Calculated properties

Task: estimate the GGA-PBEsol result for SnGe4C (space group P3m1).
Answer: volume 20.9 Å³/atom